DFT results

formula & symmetry & case & theory & remark & result \\
\hline
low-density amorphous InGaZnO$_4$ (4.75 g/cm³) & - & O atom (neighbours Ga at 1.86 Å (which has 4 O), In at 2.04 Å (5 O), In at 2.12 Å (4 O); 2.6 Å from the defect) at an O vacancy holding one H (charge 0; as H on metal; the missing O was bonded to 2 In and 1 Ga; nearest metals Ga at 1.7 Å, In at 2.7 Å, Zn at 3.3 Å, Ga at 3.3 Å and In at 3.4 Å) & r2SCAN meta-GGA & a learned potential made the glass & l = 0 component of the spin population in the atom's PAW augmentation sphere 0.006 electrons; spin-up minus spin-down p occupancy of the atom's PAW sphere 0.050 electrons \\
2H-WS$_2$ (space group P63/mmc) doped with 2.3×10²¹ cm⁻³ phosphorus occupying 6.25% of the sulfur sites & - & periodically doped bulk layered solid, neutral dopants, cell held at the pristine r2SCAN+rVV10 size and shape, no spin-orbit interaction & HSE06 on r2SCAN+rVV10 geometries & not checked against measurements & valence band maximum minus Fermi energy for the pristine crystal with an equal number of holes in the rigid-band picture 0.745 eV; g(E$_F$) of the undoped host in the rigid-band model at equal hole concentration 9.6e+21 per eV per cm³ \\
Au2TiAl & Fm-3m & (110) top surface, current along [1-10], single crystal with fully diffuse surfaces & RPBE + a Boltzmann size-effect model & not checked against measurements; its bulk resistivity comes from a calculation that missed its lab check; the lattice has imaginary phonons at 295 K in one or more functionals & 295 K resistivity of a square nanowire, 5 nm × 5 nm cross-section 77.4 uOhm cm; 295 K resistivity of a square nanowire, 10 nm × 10 nm cross-section 63.4 uOhm cm; 295 K resistivity of a square nanowire, 20 nm × 20 nm cross-section 57.1 uOhm cm \\
surface reaction CO(a) → C(a) + O(a) on the Ni(111) facet & - & - & harmonic transition-state theory on r2SCAN+rVV10//rev-vdW-DF2 & the same calculation in rev-vdW-DF2 missed its lab check on barriers & base-10 logarithm of the forward reaction rate constant in s⁻¹ at 200 °C -17.0; base-10 logarithm of the forward reaction rate constant in s⁻¹ at 300 °C -11.9; base-10 logarithm of the forward reaction rate constant in s⁻¹ at 400 °C -8.3; 300 °C reverse rate constant per site at unit coverages, log10(k/s⁻¹) -1.8; log10 of the reaction probability per incident gas molecule at 300 °C -10.6 \\
N2 O1 Si2 & Cmc2$_1$ & defect pair of an Al dopant on a Si site and a vacancy on the N sublattice, defect charge +1, electron spin 1/2, point symmetry ~C1 & r2SCAN on HSE06 geometries & this charge is never the stable one; not fully relaxed & spin population summed over all Al atoms 0.01 electrons; spin population summed over all N atoms 0.25 electrons; spin population summed over all O atoms 0.09 electrons; spin population summed over all Si atoms 0.65 electrons \\
O interstitial in amorphous In-Ga-Zn-O (In:Ga:Zn = 3:1:2) & - & site geometry at q = 0: peroxide, O(1)–Zn 2.16 Å, O(1)–In 2.21, 2.40 Å, O(2)–In 2.12, 2.25 Å, E$_F$ = E$_C$, ½O$_2$ reference & HSE06 (relaxed in HSE06) & a learned potential made the glass; not checked against measurements, and a related check on crystals missed; one site in one model & E$_{form}$, charge state 0 0.65 eV \\
half-Heusler MgNiBi & F-43m & - & LAK & not checked against measurements & resistivity–mean free path product, constant-λ approximation 11.2 ×10⁻¹⁶ Ω m² \\
amorphous InGaZnO_x (In/Ga/Zn molar ratio 1/4/1) & - & O atom (bonded to 3 Ga; 2.76 Å from the defect) at interstitial H (charge -1; as H on metal; nearest metals Ga at 1.6 Å, Ga at 2.5 Å, In at 2.7 Å, Ga at 2.9 Å and Ga at 3.4 Å) & r2SCAN meta-GGA & not checked against measurements; a learned potential made the glass; usually not the lowest form at this charge; without the cell's charged background, about 0.2 eV higher per unit of positive charge; with the core hole its sign may differ & O 1s binding energy shift without final-state effects, relative to the O average in the defect-free film -0.26 eV; initial-state O 1s core-level binding energy shift relative to the same atom in the defect-free structure -0.67 eV \\
bare W(110) surface & - & bis(ethylbenzene)molybdenum adsorbed on a full inhibitor layer of trimethoxy(propyl)silane (bound by Si(nPr)(OMe)3 → SiC5H13O2* + CH2O* + ½ H2; 2.0 per nm²), less one molecule per cell,, supercell area 1.48 nm², p$_{gas}$ = 10 Pa & transition-state theory on r2SCAN+rVV10 & not checked against measurements; the reference layer relaxed to a lower form; with estimated vibrations & log10(equilibrium coverage) of the molecularly adsorbed species at 250 °C, as a fraction of sites and with reactions neglected 0.0 \\
Al3 N4 Y1 & Cm & As at an interstitial site, ordered alloy & HSE06 hybrid DFT & this charge state isn't settled & r$_{min}$(As–N), charge state q = +3 1.88 Å; r$_{min}$(As–N), charge state q = +1 1.87 Å; r$_{min}$(As–N), charge state q = 0 1.84 Å; r$_{min}$(As–N), charge state q = -2 1.98 Å \\
amorphous InZnO_x (In/Zn = 5/1) & - & O atom (bonded to 3 In and 1 Zn; 2.61 Å from the defect) at interstitial H (charge -1; as H on metal; nearest metals In at 1.9 Å, In at 1.9 Å, In at 2.1 Å, In at 3.0 Å and In at 3.2 Å) & r2SCAN meta-GGA & such values missed their lab check; a learned potential made the glass; usually not the lowest form at this charge & ¹⁷O quadrupole coupling C_Q (eQV_zz/h) -1.52 MHz; η (EFG) 0.31 \\
tetragonal perovskite PbTiO$_3$ & - & P dopant on a Pb site & r2SCAN with HSE06 band edges + a polaron self-interaction correction & the host's gap is unsure; this method missed its lab check & transition level ε(+1/0) measured from the VBM 2.81 eV; transition level ε(+1/0) measured down from the CBM 0.24 eV \\
a-MoO$_3$ surface (4.1 OH nm⁻²) representing the native oxide of molybdenum & - & reaction O-H* + HfCl4 → O-HfCl3* + HCl at a full inhibitor layer of butylphosphonic acid (bound by BuPO3H2 + OH* → PC4H10O3* + H2O; 3.4 per nm²), less one molecule per cell,, cell footprint 1.46 nm² & optB88-vdW//r2SCAN+rVV10 & not checked against measurements; a structure isn't fully relaxed; one patch of a glass that a learned potential made; the reference layer relaxed to a lower form & reaction energy between isolated reactants and isolated products -1.23 eV \\
amorphous InZnO_x (In/Zn = 1/5) & - & In atom (bonded to 6 O at 2.06 to 2.27 Å), sample 1, generated by quenching, no defect introduced & r2SCAN meta-GGA & such values missed their lab check, which had only other elements; a learned potential made the glass & ¹¹⁵In nuclear quadrupole coupling constant (C_Q) -188 MHz; η (EFG) 0.04 \\
an extra Zn atom in amorphous Si4O5N2 & - & charge 0, mean over cells & r2SCAN+rVV10 on r2SCAN geometries & not checked against measurements; a learned potential made the glass & overall barrier to travel 10 Å from the most stable position 2.10 eV \\
P1 Pd5 Zn1 & P4/mmm & cell and coordinates from the r²SCAN meta-GGA & r2SCAN meta-GGA & - & ⟨v$_F$⟩ 6.71 ×10⁵ m/s \\
gaseous Ta(NH2)4 & - & name: tetraamidotantalum & binary-encounter-Bethe (BEB) theory on Hartree-Fock orbitals with an ωB97M-V threshold & not checked against measurements; Hartree-Fock's electronic state may differ from DFT's & total cross section for ionization by electron impact at 50 eV 14.9 Å²; total cross section for ionization by electron impact at 70 eV 15.7 Å²; total cross section for ionization by electron impact at 100 eV 15.4 Å²; total cross section for ionization by electron impact at 200 eV 12.3 Å²; total cross section for ionization by electron impact at 500 eV 7.31 Å²; total cross section for ionization by electron impact at 1000 eV 4.44 Å² \\
monoclinic (P21/c) ZrO2 with Mn on 9.38% of the cation sites and compensating vacancies on 4.69% of the O sites & - & stress-free, one quasi-random Zr29Mn3O61 cell & HSE06 on r2SCAN+rVV10 geometries & not checked against measurements; a more distorted form of the stress-free polar phase is lower & E$_{HOMO}$ − E$_{HOMO}$(polar Pca2_1 phase), anion-aligned -0.02 eV; CBO with respect to the polar Pca21 phase, aligned at the anions -0.25 eV \\
HfNi2Si2 & I4/mmm & - & r2SCAN + Boltzmann transport with electron-phonon scattering & this method missed its lab check on Hall coefficients for a constant mean free path & ordinary low-field Hall coefficient R$_H$ for B ∥ a at 295 K (negative for electrons) 0.709 ×10⁻¹⁰ m³/C; ordinary weak-field Hall coefficient at 295 K with the field along the c axis (negative for electron-like carriers) 0.354 ×10⁻¹⁰ m³/C; 295 K ordinary Hall coeff. (low field, avg. over directions, − for electrons, + for holes) 0.591 ×10⁻¹⁰ m³/C; phonon-limited Hall mobility at 295 K from direction-averaged transport coefficients 5.0 cm²/Vs \\
adsorbed Si$_2$H$_6$ + adsorbed Br → adsorbed SiH$_3$SiH$_2$ + adsorbed HBr on Si-terminated tetragonal MoSi$_2$(112) & - & - & r2SCAN+rVV10//rev-vdW-DF2 & the same calculation in rev-vdW-DF2 missed its lab check; a lower path, on which other bonds change too, may exist & activation barrier with respect to the separately adsorbed reactants 1.31 eV \\
the reaction cod* → cyclo[CH2CH2CHCHCH2CHCHCH]* + H* on Rh(111) & - & cod: 1,5-cyclooctadiene & rev-vdW-DF2 & not checked against measurements & energy of reaction with all species adsorbed separately -0.63 eV \\
reaction iPr-amd* → CH3CH(CH3)NC(CH3)NC(CH3)CH3* + H* on Cu(111) & - & iPr-amd: N,N'-diisopropylacetamidinate & rev-vdW-DF2 & - & carbon-hydrogen distance in the activated complex (bond being broken) 1.86 Å; imaginary frequency of the transition state (magnitude, rigid slab) 424 cm⁻¹; Bader charge on the adsorbate in the transition state (net) -0.41 e; E$_{ZPE}$(TS) − E$_{ZPE}$(IS) -0.20 eV \\
gaseous Te(CF3)2 & - & - & PBE0-D3(BJ) & - & electric dipole moment 1.57 D; energy of the highest-lying occupied molecular orbital -7.39 eV; calculated H-L gap 5.26 eV; E$_{ZPVE}$ 73.1 kJ mol⁻¹; S⦵(298 K) 406 J/(mol K); harmonic wavenumber of the most intense infrared absorption 1198 cm⁻¹ \\
isolated neutral B–Cs atom pair & - & lowest state found, head-on (180° c.m. scattering), c.m. energies & scalar-relativistic ωB97M-V & not checked against measurements; the basis may hold a barely bound electron too tightly & internuclear separation at closest approach for E = 1000 eV 0.4158 Å \\